Ti$_{8}$C$_{5}$ in No. 166, neutral C vacancy (site 1 of 3), cell size N$_{atoms}$ = 26
functional: r²SCAN
density of states within about 0.4 eV of the Fermi level: 0.563 states/eV per atom

cubic perovskite potassium nickel trifluoride
functional: optB86b-vdW+U
largest spin moment on one atom: 1.868 μB
observed: ordered moment 2.2 μB (perovskite, for Ni)